DFT results

[SCAN] tetragonal Pb₂TiSnO₆ (P4/mmm, #123): directional harmonic mean hole mass ⟨1/mh*⟩⁻¹ = 0.523 mₑ